Simulation summary

- a bilayer of WSSe (S-W-Se from the bottom) on WSSe (Se-W-S from the bottom) in AbA BcB stacking, under a vertical pressure of 8 GPa, sites lettered from the bottom, anions in capitals: DFT-LDA (remark: not checked against measurements) VBM relative to the vacuum level above -4.280 eV, vacuum-aligned CBM (top-side vacuum reference) -3.775 eV
- heavily hafnium-doped GaN (P63mc, 6.25% of the gallium replaced, 2.7×10²¹ dopant atoms/cm³), neutral dopants in a periodic supercell, undoped r2SCAN lattice parameters, without SOC: r²SCAN (remark: not checked against measurements) Fermi energy measured from the bottom of the conduction band for rigid filling of the undoped host bands with as many electrons 1.883 eV, density of states at the Fermi energy for a rigid-band model of the pristine host with equal electron density 3.7e+21 per eV per cm³
- HfZrO4 (space group P21), Ag on Hf's site, an ordered alloy, in the growth that favours it most, with chemical potentials relative to the elements of 0 eV for Ag and -9.21 eV for Hf: r2SCAN with HSE06 band edges (remark: not checked against measurements) formation energy (charge +1, Fermi level at VBM) 3.06 eV, formation energy (charge 0, Fermi level at VBM) 3.80 eV, formation energy (charge -1, Fermi level at VBM) 5.12 eV, formation energy (charge -2, Fermi level at VBM) 7.15 eV, formation energy (charge -3, Fermi level at VBM) 10.13 eV, midgap formation energy 1.45 eV
- amorphous InGaZnO4 cooled from the melt at 270 K/ps, O atom (of a hydroxyl; neighbours Zn at 2.06 Å (which has 4 O), In at 2.11 Å (5 O), Zn at 2.26 Å (5 O); H at 0.978 Å; 0.98 Å from the defect) at interstitial H (charge +1; as a hydroxyl; nearest metals Zn at 2.2 Å, Ga at 2.4 Å, Zn at 2.6 Å, Zn at 2.7 Å and In at 2.7 Å), smeared by 1 eV, energy axis anchored to the peak position measured for ZnO: r2SCAN with a full core hole (remark: such values missed their lab check; a learned potential made the glass) leading-edge position of the O K-edge XAS at σ_abs = 0.25 Mb 533.04 eV, O K-edge XAS centroid (528–548 eV) 539.39 eV, O K-edge absorption peak energy (single peak) 537.8 eV
- rutile TiO2 supercell (16 formula units) with 1 La and 1 Sb substituting for Ti atoms, space group P1, fully optimized lattice, most stable atomic arrangement found: GGA-PBEsol (remark: not checked against measurements; the rutile cell is partly reconstructed; the rutile cell can't hold a distortion that may lower it) frequency of the lowest optical mode at Γ in the 48-atom cell without LO-TO splitting 56 cm-1, frequency of the hardest optical Γ mode in the 48-atom cell with no LO-TO correction 806 cm-1
- GaN(0001) with three OH and one H2O per four surface Ga atoms (one adsorbate on each), band of the O-H stretch of weakly hydrogen-bonded OH bonded to Ga (the lower in wavenumber of 2 such; 5 modes per cell), 1.0 nm² surface cell: r2SCAN+rVV10 (remark: the slab has an unscreened polarization field; rough for a hydrogen-bonded group) 0→1 transition wavenumber (Morse oscillator estimate) 3473 cm-1
- pristine wurtzite ZnO(10-10), N atom (in FN; bonded to F, and to O of the surface) of reacted NF3 (split into FN (on O) and 2 × F (on Zn)), coverage 0.75 × 10¹⁴ cm⁻²: r2SCAN+rVV10 (remark: other products may be lower) N–F bond length 1.43 Å, N–O bond length to the surface 1.18 Å, height above the topmost non-hydrogen atom of the adsorbate-free surface 1.4 Å
- amorphous oxide of Ga and Zn in the atomic ratio 1:5, hydroxyl's O at an O vacancy holding two H (charge +2): HSE06 ΔSCF on r2SCAN geometries (remark: a learned potential made the glass; some sites include a lasting rearrangement of the glass) O 1s ΔBE spread (1σ over 7 sites) 0.38 eV